DFT results

| Formula | Functional | Shortest bond from adsorbate C to surface Ru [Å] | Shortest bond from adsorbate H to surface Ru [Å] | Shortest bond from adsorbate O to surface Ru [Å] | Longest C-H bond length within the adsorbate [Å] | Longest C-C bond length within the adsorbate [Å] | C-O bond length within the adsorbate [Å] |
|---|---|---|---|---|---|---|---|
| CHCHCHCO/Ru(0001) adsorption system | rev-vdW-DF2 | 2.07 | 2.01 | 2.08 | 1.15 | 1.46 | 1.29 |